DFT results

At the transition-state theory on optB88-vdW//r2SCAN+rVV10 level, tricarbonyl(trimethylenemethane)ruthenium adsorbed on a full inhibitor layer of butanethiol (bound by BuSH → C4H9S* + ½ H2; 6.1 per nm²), less one molecule per cell, on clean Co(0001) (1.47 nm² slab cell, gas phase at 10 Pa) (remark: not checked against measurements; with estimated vibrations) shows a log10 of the equilibrium fractional coverage by the intact molecule, ignoring reactions (250 °C) of -9.6.

According to HSE06 (partly with r2SCAN force constants) + T-matrix, hafnium at the silicon position (HfSi) in 4H-SiC (4H, Si(k) site, neutral charge state) (remark: not checked against measurements; from a small supercell, whose images affect the defect strongly) has a resonant phonon-scattering frequency of 3.2 THz.

At the LAK on r2SCAN geometries level, an O atom (bonded to 3 Ga; to 1 In and 2 Ga without the defect; 3.76 Å from the defect) at interstitial H (charge -1; as a hydroxyl; nearest metals Ga at 2.5 Å, In at 2.5 Å, Ga at 2.5 Å, Ga at 2.8 Å and In at 2.9 Å) in amorphous In-Ga oxide (In:Ga = 1:5) (remark: such values missed their lab check; a learned potential made the glass; metals trap two of the electrons, and in HSE06 such forms are almost never as stable as charge +1) shows a quadrupole coupling C_Q of ¹⁷O of 5.09 MHz.

At the r2SCAN level, an O atom (bonded to 1 In and 2 Ga; 3.50 Å from the defect) at interstitial H (charge +1; as a hydroxyl; nearest metals Ga at 2.5 Å, Ga at 2.5 Å, Ga at 2.7 Å, Ga at 2.7 Å and Ga at 2.8 Å) in a-In–Ga–Zn–O with cation ratio In:Ga:Zn = 1:4:1 (remark: not checked against measurements; a learned potential made the glass; without the cell's charged background, about 0.2 eV higher per unit of positive charge; with the core hole its sign may differ) shows an initial-state O 1s binding-energy shift (relative to its element's mean in the defect-free film) of 0.06 eV and an initial-state O 1s binding-energy shift (relative to the same atom without the defect) of 0.07 eV.

At the r2SCAN level, a fluorine–fluorine defect pair (F_i–F_i) in monoclinic HfO2 (P21/c) (charge -2, atom: O with 3 Hf at 2.06 to 2.12 Å, 1 F at 2.25 Å and 2 O at 2.46 to 2.67 Å, 2.3 Å from the defect) shows a Bader charge of O (ground state) of -1.27 e and a change in the Bader charge of O (from the perfect crystal) of 0.02 e.

At the RPBE on r2SCAN geometries level, In migration by the vacancy mechanism in TiSi2 (Fddd) (on Si's site, paired with a vacancy of Si, axes a < b < c) (remark: the same calculation in r2SCAN missed its lab check) shows an activation energy of diffusion at a fixed vacancy concentration of 0.47 eV.

According to r2SCAN, an O atom (bonded to 1 In and 2 Ga; 2.39 Å from the defect) at an O vacancy holding one H (charge -1; as H on metal; the missing O was bonded to 1 In, 1 Ga and 1 Zn; nearest metals Zn at 1.6 Å, In at 2.0 Å, Ga at 2.5 Å, Zn at 3.1 Å and Zn at 3.5 Å) in amorphous InGaZnO4 (cooled at 270 K/ps) (remark: such values missed their lab check; a learned potential made the glass; it may ionize in a larger cell; metals trap two of the electrons, and in HSE06 such forms are almost never as stable as charge +1; includes a lasting rearrangement of the glass) has a quadrupole coupling C_Q of ¹⁷O of 6.00 MHz and a field-gradient asymmetry η of 0.33.

At the HISS level, the nitrogen-on-oxygen substitutional defect in In2O3 (amorphous) (O site, originally CN = 4 with r(O–In) = 2.12, 2.13, 2.26, 2.36 Å) (remark: a learned potential made the glass; not checked against measurements, and a related check on crystals missed; one site in one model) shows a transition level below conduction band (+1/-1) of 1.00 eV and a transition level above valence band (+1/-1) of 1.83 eV.